Simulation summary

Al impurity replacing Zr at the 180° DW on (100) in the polar o-phase (Pca2_1) of ZrO2, tetragonal mode in phase across the wall, in-register polar layers, -1 charge state, defect position (0, 0, 0) in nonpolar parent cell units, one defect every 51 Å² of wall
functional: PBEsol on r²SCAN+rVV10 geometries
remark: not checked against measurements; uncorrected for its images' field, which can attract the wall
unsigned energy difference of the defect between the two domains: 0.006 eV

a vacancy of O at the 180° domain wall on (010) in polar orthorhombic (Pca21) Hf0.5Zr0.5O2, with the tetragonal pattern kept and the polar layers in register, cations ordered in planes that alternate along c, at -1% biaxial strain across the polar axis, charge 0, defect at (0.25, 0.75, 0.25) of the non-polar parent's cell, 3-fold O site, one defect per 53 Å² of wall
functional: r²SCAN on r²SCAN+rVV10 geometries
remark: not checked against measurements
unsigned energy difference of the defect between the two domains: 0.031 eV

Ta_Hf + N_O defect complex at the 180° domain wall on (100) in orthorhombic Pca2₁ HfO2, tetragonal mode flipped across the wall, polar layers aligned, charge state 0, fractional positions (0, 0, 0) and (0.25, -0.25, 0.25) in the non-polar parent cell, O site of coordination 3, 1 defect per 51 Å² of wall
functional: HSE06 on r²SCAN+rVV10 geometries
remark: not checked against measurements
unsigned energy difference of the defect between the two domains: 0.002 eV